Calculations on the half-reaction [Ru(OH)<sub>2</sub>(H<sub>2</sub>O)<sub>4</sub>]⁺(aq) + e⁻ → [Ru(OH)<sub>2</sub>(H<sub>2</sub>O)<sub>4</sub>](aq) with ωB97M-V/SMD//B3LYP-D4 with no outer waters and a literature proton hydration energy (remark: this method missed its lab check; the method's mean absolute error on like measurements is 0.49 V) yield an E°_red (vs. SHE) of -0.65 V. With HSE06-D3(BJ)//r2SCAN+rVV10, we obtain for the reaction Bi (adatom) + Ge (top layer) → Bi (top layer) + Ge (adatom) (an adatom's exchange into the top layer) on clean Si(001)-2×1, with its top layer of Ge (2.36 nm² cell) (remark: not checked against measurements) an E<sub>rxn</sub> of -0.23 eV. Calculations on an ordered monolayer of the carboxylic acid C5H10O2 (R-COOH → RCOO* + ½ H2, R = butyl) on pristine Cu(111) (2-molecule cell, 5.21 molecules/nm²) with rev-vdW-DF2 (remark: this kind of calculation missed its lab check; such tilts were far too large) yield a tail tilt ⟨θ⟩ from the surface normal of 29.5 deg. With optB88-vdW on rev-vdW-DF2 geometries, we obtain for an ordered monolayer of the thiol C11H24S (R-SH → RS* + H*, R = undecyl, H* on a surface anion) on bare monoclinic WO3(001) (remark: not checked against measurements; a small difference, which magnifies errors; at one density or more, protons moved, so the layer isn't quite the equation's product) a differential reaction energy per molecule from 1.84 to 3.69 molecules/nm² (negative = favorable) of -2.4 eV. With transition-state theory on optB88-vdW//r2SCAN+rVV10, we obtain for the reaction Hf(OiPr)4 → C12H27HfO4* + H* (by C-H scission; Hf(OiPr)4 = tetraisopropoxohafnium) at a full inhibitor layer of butanethiol (bound by BuSH → C4H9* + S* + ½ H2; 2.7 per nm²), less one molecule per cell, on bare W(110) surface (A = 1.48 nm², P = 10 Pa) (remark: not checked against measurements; a higher saddle may lie on the way; an unconfirmed saddle; the inhibitors move aside, over an unknown barrier; with estimated vibrations) an Arrhenius activation energy of the surface reaction starting from the adsorbed state at 250 °C of 1.19 eV, a log10 of the first-order rate constant for reaction of the adsorbed species, in s⁻¹, at 250 °C of 0.9 and a log10 γ (γ = reaction probability per collision) at 250 °C of -0.3. With r²SCAN, we obtain for an In atom (bonded to 6 O at 2.06 to 2.49 Å) in low-density amorphous InGaZnO<sub>4</sub> (5.24 g/cm³) (pristine structure from quench run 4) (remark: such values missed their lab check, which had only other elements; a learned potential made the glass) a QCC C_Q for In-115 of 219 MHz and a η (EFG) of 0.71. With RPBE//rev-vdW-DF2, we obtain for the dissociation of SiHF* into SiH* and F* on Si-terminated hexagonal MoSi<sub>2</sub>(10-11) (remark: not checked against measurements) a surface reaction energy ΔE, each adsorbate in its own cell of -0.16 eV. Calculations on reacted SiH4 (split into SiH2 (on Ru) and 2 × H (on Ru)) on Ru(0001) with a quarter monolayer of atomic oxygen adsorbed at hcp hollows in a (2×2) arrangement (θ = 0.99 nm⁻²) with r2SCAN on r2SCAN+rVV10 geometries (remark: other products may be lower) yield an electron work function (EWF) with adsorbate of 4.96 eV.